DFT (r2SCAN) gives the Mo3Al2C (110) surface (P4132) an adsorption energy E_ads of O at the r2SCAN level of -1.61 eV, an adsorption energy E_ads of C at the r2SCAN level of 1.73 eV and a difference in adsorption energies (C minus O) at the r²SCAN level of 3.34 eV.
DFT (r2SCAN) predicts that the CoRh2Zn (100) surface (P4/mmm) has an adsorption energy E_ads of O at the r2SCAN level of 0.01 eV.
DFT (r2SCAN) gives the MnFe5Al4 (150) surface (Pmmm) an adsorption energy E_ads of O at the r2SCAN level of -1.31 eV, an adsorption energy E_ads of N at the r2SCAN level of -1.73 eV and a difference in adsorption energies (N minus O) at the r²SCAN level of -0.43 eV.
DFT (r2SCAN) predicts that the Pd5Au4Sn (010) surface (Cmmm) (slab: large) has an adsorption energy E_ads of O at the r2SCAN level of 2.78 eV, an adsorption energy of OOH calculated with the r²SCAN functional of 4.35 eV and a r2SCAN adsorption energy of O relative to that of OOH of -1.56 eV.
DFT (r2SCAN) gives the (001) surface of Na4LiCu5O6F2 (P21/m) (slab: large) an adsorption energy E_ads of O at the r2SCAN level of 3.00 eV and a r2SCAN adsorption energy of O relative to that of OOH of -1.13 eV.
DFT (r2SCAN) predicts that the HfCd (001) surface (P4/nmm) (slab: large) has an adsorption energy E_ads of O at the r2SCAN level of 0.38 eV.
DFT (r2SCAN) gives the Ti4NiAg4 (001) surface (I4/mmm) (slab: large) an adsorption energy E_ads of O at the r2SCAN level of -0.15 eV.
DFT (r2SCAN) gives the Co2RhPt (001) surface (P2/m) (slab: large) an adsorption energy E_ads of O at the r2SCAN level of 0.38 eV.
DFT (r2SCAN) gives the CoNi3Pt2 (100) surface (C2/m) (slab: large) an adsorption energy E_ads of O at the r2SCAN level of 1.01 eV.
DFT (r2SCAN) predicts that the Mo6Os7Ir2N3 (100) surface (Pmm2) has an adsorption energy E_ads of O at the r2SCAN level of -0.05 eV, an adsorption energy E_ads of N at the r2SCAN level of -0.88 eV and a difference in adsorption energies (N minus O) at the r²SCAN level of -0.83 eV.
DFT (r2SCAN) gives the MnNi2Pt3 (131) surface (Cmmm) an adsorption energy E_ads of O at the r2SCAN level of 0.30 eV.
DFT (r2SCAN) predicts that the (011) surface of Cu2Co2Te5Se (Pmmn) (slab: large) has an adsorption energy E_ads of O at the r2SCAN level of 1.31 eV, an adsorption energy of OH calculated with the r²SCAN functional of 0.27 eV and a r2SCAN adsorption energy of O relative to that of OH of 1.04 eV.